DFT results

According to PBEsol+D3, orthorhombic InAlB₂P₄ (space group Pmm2, no. 25) (remark: doubtful) has an electron effective mass of 0.51 electron masses.